At the DD-PBE0 on HSE06 geometries level, antisite Ga on the N sublattice (GaN) in hexagonal gallium(III) nitride (charge -1, spin 1/2, about Cs symmetry, nucleus: Ga with 4 Ga at 2.20 to 2.26 Å, part of the defect and with the most spin) (remark: the isotropic part lacks core polarization) shows an isotropic hyperfine parameter a(⁶⁹Ga) of -74.3 MHz and a dipolar hyperfine coupling T(⁶⁹Ga) (A∥ = A_iso + 2T) of 136 MHz.

According to ωB97M-V without VV10//ωB97X-D3(BJ), gaseous SiMeBr2 (name: dibromo(methyl)silicon) has a μ of 1.95 D.

According to r²SCAN, Ge substituting for Sc (GeSc) in ordered Sc₀.₁₂₅Al₀.₈₇₅N (space group No. 8) (an ordered alloy) (remark: this charge state isn't settled) has a nearest-neighbour Ge–N distance, charge state +1 of 1.87 Å, a displacement of Ge from the lattice site in charge state +1 of 0.05 Å, a nearest-neighbour Ge–N distance, charge state 0 of 1.97 Å, a displacement of Ge from the lattice site in charge state 0 of 0.23 Å, a nearest-neighbour Ge–N distance, charge state -1 of 1.98 Å and a displacement of Ge from the lattice site in charge state -1 of 0.08 Å.

According to BEEF-vdW on rev-vdW-DF2 geometries, an ordered monolayer of the phosphonic acid C6H7O3P (R-PO(OH)2 → RPO3H* + ½ H2, R = phenyl) on unmodified TiN (100) surface (4.48 molecules per nm², 2 per cell) (remark: not checked against measurements) has an energy of reaction per attached molecule starting from the unfunctionalised substrate and the gas (negative if downhill) of -2.63 eV and a φ (uncoated substrate) of 3.14 eV.

According to LAK on r2SCAN geometries, an O atom (neighbours Zn at 1.93 Å (which has 4 O), In at 2.10 Å (5 O), In at 2.11 Å (4 O); 2.45 Å from the defect) at interstitial H (charge -1; as H on metal; nearest metals Zn at 1.7 Å, In at 2.0 Å, Zn at 2.7 Å, In at 2.8 Å and In at 3.2 Å) in non-crystalline In-Zn oxide of metal composition In:Zn = 2:1 (remark: such values missed their lab check; a learned potential made the glass; usually not the lowest form at this charge) has an electric quadrupole coupling constant C_Q of the O-17 nucleus of 4.83 MHz and a quadrupolar asymmetry parameter η_Q of 0.52.

At the r2SCAN on r2SCAN+rVV10 geometries level, a Cl atom (in ClMoO2; bonded to Mo) of the adsorbed product of the step O-H* + MoO2Cl2 → O-MoO2Cl* + HCl on Si(100)-(2×1), with one OH and one H on each dimer, and every OH on the same side of the row (coverage 0.85 per nm²) (remark: the product may have lower forms; less sure, as electrons probably drifted into a level that the hole pulls down) shows a Bader atomic charge q(Cl) in the core-hole final state, hole charge counted of 0.12 e and an increase in the adsorbate's Bader electron population with the core hole (an overestimate of the charge transfer) of 0.32.

At the r2SCAN+rVV10 level, the etch step (*O)2SiF2 + ClF3(g) → (*O)SiF3 + *OClF2 (ClF3 breaking the Si-O back bond; once the site has reacted with 1 HF) on α-cristobalite SiO2(101) with 4.9 F per nm² (1.63 nm² cell) shows a ZPE correction to the activation energy from the adsorbed state of 0.00 eV, a transition-state ZPVE relative to that of the separated reactants of 0.02 eV and a ZPE correction to the reactant adsorption energy of 0.02 eV.

At the PBEsol + non-self-consistent spin-orbit coupling on rescaled r2SCAN geometries level, an unsupported nanowire of diameter 0.83 nm with its axis along [101̄0], made of tungsten monocarbide (WC) (space group No. 187) (26 atoms per repeat, as W13C13, 300 K, current along the wire) (remark: not checked against measurements; the k-mesh may miscount a channel; run without spin, though it may be magnetic) shows a ballistic conductance for a Fermi level shift of -0.2 eV of 2.14 G₀, a ballistic conductance for a Fermi level shift of -0.1 eV of 2.53 G₀, a ballistic conductance for a Fermi level shift of +0.1 eV of 1.71 G₀ and a ballistic conductance for a Fermi level shift of +0.2 eV of 2.04 G₀.